r2SCAN+rVV10//rev-vdW-DF2 predicts that the reaction CO* → C* + O* on Si-terminated MnP-type RhSi(011) (axes b < a < c) (remark: the same calculation in rev-vdW-DF2 missed its lab check; a much lower path may exist) has an activation barrier from the adsorbed reactant of 2.57 eV and an energy of the transition state relative to the gas-phase reactant of 1.25 eV.